Calculated properties

According to r²SCAN+rVV10, a surface Mo atom (bonded to 10 Mo, and to Ge of the adsorbate; level with the adsorbate-free surface's top heavy atom) beside reacted GeCl4 (split into Ge (on Mo) and 4 × Cl (on Mo)) on pristine molybdenum (110) substrate (adsorbed at a surface density of 0.89 × 10¹⁴ per cm²) (remark: other products may be lower) has a shortest bond length Mo-Mo of 2.62 Å, a longest bond length Mo-Mo of 3.27 Å and a bond length Mo-Ge (to the adsorbate) of 2.49 Å.